Simulation summary

Formula, Space group, System, Theory, Remark, Net spin moment of the cell [μB], Largest spin moment on one atom [μB]
α-LiH₂N, -, "neutral V(Li) center (4-fold site), cell size N_atoms = 32", r2SCAN+D3(BJ), -, 1, 0.157
tetragonal Pb₂ZrTiO₆ (lead zirconium titanium oxide), P4mm, "Bi(Pb) center (site 2 of 2), 1 of 8 replaced", r2SCAN+rVV10, doubtful, 0.000, 0.000
Ge3Si3N8, Pm, "Al substituting for Ge (site 2 of 3), 1 in 6", PBEsol, "doubtful: the moment doesn't fit the electron count, so bands are partly filled on this k-mesh", 0.744, 0.152
orthorhombic B₄NP₃, Pmm2, "neutral Liᵢ center, cell size N_atoms = 32", PBE, doubtful, 0.179, 0.005
ScInN2, R-3m, "neutral In vacancy, under +2% of biaxial strain in the (0001) plane ({111} on the underlying cubic axes), 28-atom cell", PBE, "doubtful: the moment doesn't fit the electron count, so bands are partly filled on this k-mesh", 1.301, 0.160
monoclinic YTaO₄ (yttrium tantalum oxide), P2₁, "N(O) center (next to 3 O, 2 Ta and 2 Y), 1 of 16 replaced", mBJ, -, 1, 0.563
GaAs (gallium arsenide), -, "neutral V(As) center, cell size N_atoms = 32", HSE06, "doubtful: the k-mesh, or the interpolation on it, may be too coarse", 0.500, 0.038
orthorhombic Li₃MnO₂F₂, Cmmm, "Pt(Mn) center, 1 of 4 replaced", PW91, -, 3, 3.443
cubic Sm-Ag-Cu compound SmAgCu₄, F4̄3m, "Pb(Ag) center, 1 of 4 replaced", PBEsol, not the ground state, 23.17, 5.463
trigonal Al₃PAs₂, P3m1, "neutral V(Al) center (site 6 of 6), cell size N_atoms = 36", PBE, "doubtful: the moment doesn't fit the electron count, so bands are partly filled on this k-mesh", 0.750, 0.220
cubic PbZr₃O₄F₆, Fm3̄m, "neutral V(F) center, cell size N_atoms = 28", PBE, doubtful, 0.064, 0.011
orthorhombic Al₄PAs₃, Pmm2, "neutral V(P) center, cell size N_atoms = 32", r2SCAN, -, 1, 0.095
hexagonal CsMgCl₃, -, "neutral V(Cs) center, cell size N_atoms = 30", vdW-DF2, "doubtful: the moment doesn't fit the electron count, so bands are partly filled on this k-mesh", 0.750, 0.054
tetragonal ZnTe (zinc telluride), I4̄m2, "Cl(Te) center, 25% Cl-doped, under +1.2% (001) epitaxial strain", PBE, doubtful, 0.278, 0.023
rhombohedral MgZnO₂ (magnesium zinc oxide), R3̄m, "neutral V(Zn) center, cell size N_atoms = 32", PBE+U, -, 2, 0.275
orthorhombic LiH₂OBr, Cmcm, "Te(Br) center, x_Te = 25%", PBEsol, doubtful, 0.168, 0.067
trigonal TiSi₅C₆, P3m1, "P(Si) center (site 1 of 5), x_P = 6.67%", PBEsol, "doubtful: the moment doesn't fit the electron count, so bands are partly filled on this k-mesh", 0.800, 0.152
rhombohedral NiO (nickel oxide), R3̄m, "neutral V(O) center, cell size N_atoms = 28", vdW-DF2, -, 0.000, 1.337
CdCl2-type NiCl₂, -, "Se(Cl) center, 12.5% Se-doped, under -2% (0001) epitaxial strain", optB88-vdW, -, 7, 1.410
monoclinic GeSiN₂O, Cm, "neutral V(N) center (next to 1 Ge and 2 Si), cell size N_atoms = 30", PBEsol, -, 1, 0.054
tetragonal SrTiO₃ (strontium titanium oxide), P4mm, "Sc(Ti) center, x_Sc = 25%", PBE, doubtful, 0.004, 0.001
trigonal InAlSbAs, P3m1, "neutral V(Al) center (next to 4 As), cell size N_atoms = 36", r2SCAN, "doubtful: the moment doesn't fit the electron count, so bands are partly filled on this k-mesh", 2.015, 0.243
InGaS3, R3c, "Zn substituting for In, 1 in 6", PBE, -, 0.959, 0.068
monoclinic InGa₂Al₃N₆ (indium gallium aluminum nitride), Cm, "neutral V(N) center (site 6 of 6), cell size N_atoms = 36", PBE, "doubtful: the moment doesn't fit the electron count, so bands are partly filled on this k-mesh", 0.691, 0.042
monoclinic Cd₄Se₃Te, Cm, "As(Se) center (site 2 of 3), 1 of 12 replaced", PBEsol, doubtful, 0.488, 0.080
BN, F-43m, "Si substituting for N, 1 in 27", PBEsol, "doubtful: the moment doesn't fit the electron count, so bands are partly filled on this k-mesh", 0.778, 0.149
cubic Ta-Nb-Co compound TaNbCo₄, F4̄3m, "neutral V(Co) center, cell size N_atoms = 24", PBEsol, doubtful, 0.009, 0.013
trigonal InGa₃Al₂N₆ (indium gallium aluminum nitride), P3m1, "neutral V(Ga) center (site 2 of 3), cell size N_atoms = 36", r2SCAN, -, 2.981, 0.519
Ba2Zr2N3F3, P-4m2, "neutral F vacancy (4-fold site), 30-atom cell", PBE, -, 0.999, 0.140
hexagonal GeSi₃, P6̄m2, "P(Si) center (site 3 of 3), x_P = 16.7%", HSE06, doubtful, 0.040, 0.010
rhombohedral ZnSnO₃ (zinc tin oxide), R32, "Ag(Zn) center, x_Ag = 25%", PBE, -, 1, 0.382
lithium niobite (LiNbO₂), -, "neutral V(Nb) center, cell size N_atoms = 32", HSE06, doubtful, 0.001, 0.001